First-principles data

formula  space group  case  method  remark  result
Mg3CdHgSSe4  Pm, monoclinic  -  PET-OMAD-S (machine-learned potential)  -  isotropic aggregate VS 1.694 km s⁻¹; Debye temperature ΘD from the average sound velocity 191.3 K
HfCd  -  (110)-oriented film, approximately 9 Å thick, {100} in cubic notation, with gallium replacing the outermost cadmium  DFT-PBE  -  density of states within about 0.2 eV of the Fermi energy 0.866 states/eV per atom
calcium hydride fluoride (CaHF)  F-43m, cubic  -  DFT (r2SCAN)  doubtful: it includes the strain energy of another functional's geometry  formation energy from the elements -2.4 eV per atom
Ta3Pb3SeS5  P31m, trigonal  -  DFT-PBE  -  formation energy from the elements -0.9 eV per atom
SnPtSe4  C2/m, monoclinic  -  PBE+D3(BJ)  -  average spacing between neighboring layers 5.457 Å
LaYTe6  Amm2, orthorhombic  two-dimensional crystal, 2-layer  DFT-PBE  -  WF 5.0 eV
GeSb2S4  R3m, rhombohedral  Ge(Sb)[0] center (site 1 of 2), relative to the pure elements, supercell of 28 atoms  rVV10  -  E_f -0.1 eV
Ir4ZnAlB4  C2/m, monoclinic  -  DFT-PBEsol  -  calculated energy band gap 0.0 eV